{"formula": "gas-phase reaction GaCl2(O2CH) → GaCl2 + O2CH", "xc": "a collision-limit estimate on PBE0-D3(BJ)", "remark": "not checked against measurements", "common logarithm of an upper bound on the high-pressure-limit rate constant in s⁻¹ at 200 °C": -26.1, "common logarithm of an upper bound on the high-pressure-limit rate constant in s⁻¹ at 300 °C": -18.1, "common logarithm of an upper bound on the high-pressure-limit rate constant in s⁻¹ at 400 °C": -12.5}
{"formula": "zinc-blende GeSi", "sg": "F-43m", "case": "Ga on Si's site, ordered model, charge -1, no free-carrier scattering", "xc": "HSE06 (partly with r²SCAN force constants) + T-matrix and Boltzmann transport", "remark": "the same calculation in r2SCAN missed its lab check on dopants that give free carriers; the real, disordered material conducts heat much less well", "concentration of defects at which the phonon thermal conductivity at 300 K falls by 10% [cm^-3]": 8.1e+18, "concentration of defects at which the phonon thermal conductivity at 300 K falls by 50% [cm^-3]": 1.5e+20}
{"formula": "bixbyite In₂O₃", "case": "phosphorus substituting for indium (PIn), on the 24d site with 6 O neighbours at a mean 2.19 Å", "xc": "DD-RSH-CAM + a hydrogenic model with r²SCAN's band mass", "remark": "the host's gap may be too wide", "(2+/+) level relative to the valence band maximum [eV]": 3.58, "(2+/+) level's depth below the conduction band minimum [eV]": 0.10, "(+/0) level relative to the valence band maximum [eV]": 3.65, "(+/0) level's depth below the conduction band minimum [eV]": 0.03}
{"formula": "AlN", "sg": "No. 186", "case": "V_N at the a-type TED, Burgers vector 1/3⟨11-20⟩, line along [0001], glide plane (1-100), core structure: 4 ring, one defect per 10.0 Å of line", "xc": "dielectric-dependent r²SCAN hybrid on r²SCAN geometries", "remark": "the same calculation in r2SCAN missed its lab check in Si; may include the metastable core's own relaxation", "defect–dislocation interaction energy at defect charge q = +1, with attraction counted as positive [eV]": 2.51}
{"formula": "amorphous Ga-Zn oxide (Ga:Zn = 1:1)", "case": "36 Zn atoms, defect-free, quenched sample 1", "xc": "HSE06 on r²SCAN geometries", "remark": "such values missed their lab check; a learned potential made the glass", "mean absolute C_Q(⁶⁷Zn) (all sites) [MHz]": 20.5, "mean absolute value of C_Q (e²qQ/h) for ⁶⁷Zn in the 29 ZnO4 polyhedra [MHz]": 21.7, "mean absolute value of C_Q (e²qQ/h) for ⁶⁷Zn in the 7 ZnO5 polyhedra [MHz]": 15.6}
{"formula": "InP", "sg": "F-43m", "case": "ordered alloy with Ga on 1 of 4 In sites, neutral In3GaP4 cell of symmetry P-43m, in tension along [111], other stresses relaxed", "xc": "DFT (r2SCAN)", "true stress at 13.2% tensile strain [GPa]": 12.2, "true stress at 14.1% tensile strain [GPa]": 12.3, "true stress at 14.6% tensile strain [GPa]": 12.3, "true stress at 14.8% tensile strain [GPa]": 11.9, "true stress at 15% tensile strain [GPa]": 11.7}
{"formula": "Si(100)-p(2×2) (clean, buckled dimers)", "case": "C atom (bonded to 3 H and C; C-C 1.53 Å; one of 2 alike) of intact adsorbed GaEt3, coverage 0.85 per nm²", "xc": "PBEsol ΔSCF on r²SCAN+rVV10 geometries", "remark": "its lab check passed, but had no case like this; at best metastable, as a reacted form is lower", "E_B(C 1s) (adsorbate-free surface E_vac = 0, calibrated to one experimental line) [eV]": 288.90}
{"formula": "Pt in place of one Al atom 5.8 Å below the Al-terminated RuAl(100) surface", "xc": "BEEF-vdW on rescaled rev-vdW-DF2 geometries", "remark": "the same calculation in rev-vdW-DF2 missed its lab check on pure metals", "substitution energy of Pt for Al relative to bulk Pt and bulk Al [eV]": 1.93}
{"formula": "amorphous SiO₂ with 2.1 OSiMe3/nm² and 2.1 OH/nm²", "case": "band of the antisymmetric C-H stretch of CH3 bonded to Si (18 modes per cell), 1.5 nm² cell", "xc": "rev-vdW-DF2", "remark": "such values missed their lab check in r2SCAN+rVV10; one small patch, and a learned potential made the glass", "intensity-weighted ⟨ν̃_harm⟩ [cm^-1]": 3012}
{"formula": "amorphous indium gallium zinc oxide with an atomic ratio of In:Ga:Zn = 1:1:4", "case": "10 non-hydroxyl O atoms (those within 4 Å of the defect) at interstitial H (charge +1; as a hydroxyl; nearest metals Zn at 2.3 Å, Zn at 2.4 Å, Zn at 2.4 Å, Zn at 2.6 Å and Zn at 2.7 Å)", "xc": "DFT (r2SCAN)", "remark": "not checked against measurements; a learned potential made the glass; includes a lasting rearrangement of the glass; without the cell's charged background, about 0.2 eV higher per unit of positive charge", "average defect-induced change in the initial-state O 1s binding energy of the same atoms [eV]": -0.04}
{"formula": "*CH₃CCHC(CH₃)O → *CH₃CCHC(CH₂)O + *H on the Co/Si-terminated CoSi(100) facet", "xc": "r²SCAN+rVV10//rev-vdW-DF2", "remark": "the same calculation in rev-vdW-DF2 missed its lab check; the slab's lower magnetic state isn't used", "E_TS − E_IS, with the adsorbed reactant as initial state [eV]": 0.58}
{"formula": "gas-phase dissociation TaCl5(NHMe2) → TaCl5 + HNMe2", "xc": "PBE0-D3(BJ)//ωB97X-D3(BJ)", "remark": "not checked against measurements", "bond strength (BDE, 0 K) [eV]": 1.30}
{"formula": "the reaction Ti(CH3)Cl* → TiCl* + CH3* on Si-terminated C49-TiSi2(021) (axes a < c < b)", "xc": "harmonic transition-state theory on rev-vdW-DF2", "remark": "this method missed its lab check on barriers; the barrier may be too low, as DFT didn't follow the whole path", "decadic logarithm of the forward rate coefficient in s⁻¹ at 200 °C": 11.3, "decadic logarithm of the forward rate coefficient in s⁻¹ at 300 °C": 11.5, "decadic logarithm of the forward rate coefficient in s⁻¹ at 400 °C": 11.7, "log10 of the reverse rate coefficient in s⁻¹ per surface site at 300 °C, for unit coverages of the reacting species": 5.1}
{"formula": "aqueous cleavage of the Sn-O bond of Sn(CH3)(OH)2-OSn(OH)2CH3 (a cluster model of a tin-oxo resist) by oxalic acid", "case": "3 further explicit waters, etchant at 1 mol/L, a path on which the metal first binds the new group", "xc": "ωB97M-V/SMD//B3LYP-D4", "remark": "this method missed its lab check; includes the metal's uptake of water; the metal may hold too few waters; forms with a further bridge, which can be much lower, were left out", "relative Gibbs energy of the pre-reactive complex (25 °C, separated reactants as zero) [kJ mol⁻¹]": -19.0, "free energy of intermediate 1 (bond not yet cleaved, new ligand other than water bound to the metal) at 25 °C with respect to the separated reactants [kJ mol⁻¹]": -26.9, "G(TS2) − ΣG(isolated reactants) for the Sn–O bond-forming step at 25 °C [kJ mol⁻¹]": -8.9, "free energy of intermediate 2, with the bond unbroken and a new non-aqua ligand on the metal centre, relative to the isolated reactants at 25 °C [kJ mol⁻¹]": -67.3, "relative free energy of TS3 (2 H transfers, 25 °C, isolated reactants = 0) [kJ mol⁻¹]": -44.6, "ΔG(separated reactants → Int3, 25 °C) with the bond unbroken and a new metal-bound group other than H₂O [kJ mol⁻¹]": -70.5}
{"formula": "initially bare Mo(110), after adsorbing 4.8 Cl per nm²", "case": "removal of one surface atom as MoCl4(g), 0.84 nm² cell", "xc": "RPBE//r²SCAN+rVV10", "remark": "not checked against measurements; an upper bound", "ΔE_rem (minimum over sites found, any ligands supplied by the surface) [eV]": 7.20}
{"formula": "gaseous HOCO⁻", "case": "singlet, anion of: hydroxyformyl radical", "xc": "ωB97X-D3(BJ)", "stockholder (Hirshfeld) charge on the OH group [e]": -0.27, "C Hirshfeld charge [e]": -0.29, "Hirshfeld charge q of the O atom without O–H bonds [e]": -0.44}